DFT results

Q: What does r²SCAN+rVV10 give for Tm5Os2Te2 (thulium osmium telluride) (Cmce, no. 64) (remark: 4f moments left out)?
A: The net magnetization is 0.00 μ_B/atom.

Q: What does r²SCAN give for Be3AlN3 (beryllium aluminum nitride) (P6_3/mmc, no. 194)?
A: The net magnetization is 0.00 μ_B/atom.

Q: What does SCAN give for Cs9C2N2I7 (C2/m, no. 12)?
A: The net magnetization is 0.00 μ_B/atom.

Q: What does r²SCAN give for Ti4CoIr (P4/nbm)?
A: The net magnetization is 0.00 μ_B/atom.

Q: What does HSE06 give for Ca2PtIrF8 (C2/m)?
A: The net magnetization is 0.00 μ_B/atom.

Q: What does r²SCAN+rVV10 give for Al2NbVTe6 (C2/m) (remark: the magnetic order is undecided)?
A: The net magnetization is 0.19 μ_B/atom.

Q: What does r²SCAN give for CaBi2SiO6 (P212121)?
A: The net magnetization is 0.00 μ_B/atom.

Q: What does r²SCAN+rVV10 give for ordered FrSr0.75Ca0.25Bi (P4/nmm, no. 129)?
A: The net magnetization is 0.00 μ_B/atom.

Q: What does r²SCAN+rVV10 give for Y3AlSb4 (yttrium aluminum antimonide) (Pnma, no. 62)?
A: The net magnetization is 0.00 μ_B/atom.

Q: What does r²SCAN give for intermetallic LiY (C2/m, no. 12) (remark: the magnetic order is undecided)?
A: The net magnetization is 0.00 μ_B/atom.

Q: What does r²SCAN give for LiCoTe (P4/nmm)?
A: The net magnetization is 0.00 μ_B/atom.

Task: estimate the r²SCAN result for FeIn4Si5 (iron indium silicide) (P6_3/mmc, no. 194).
Answer: net magnetization 0.00 μ_B/atom